Calculated properties

- ZnO, (Cu_Zn–Li_i) defect complex, charge 0, atom: Zn with 4 O at 1.93 to 2.06 Å and 1 Cu at 2.42 Å, 2.4 Å from the defect: DFT (r2SCAN) Bader charge of Zn (ground state) 1.23 e, change in the Bader charge of Zn (from the perfect crystal) -0.04 e
- hydroxylated (-111) surface of monoclinic HfO2 with 2.3 terminal and 2.3 bridging OH groups per nm², Zn atom (bonded to 2 C, and to O and Hf of the surface) of intact adsorbed ZnMe2, at a coverage of 0.76/nm²: r2SCAN on r2SCAN+rVV10 geometries Bader charge of Zn (ground state) 0.95 e, Bader charge of Zn (with the core hole, counting its charge) 1.51 e, adsorbate's gain of Bader electrons with the core hole (which overstates the charge transfer) 0.21